[r2SCAN] orthorhombic Hf1 Ru1 Ta2 (space group Immm): mean Bader atomic volume of hafnium = 13.8 Å^3, mean Bader atomic volume of tantalum = 17.5 Å^3, mean Bader atomic volume of ruthenium = 21.2 Å^3